At the PBE level, Co2DyAs2 (P3_221) shows a formation energy of -0.60 eV/atom.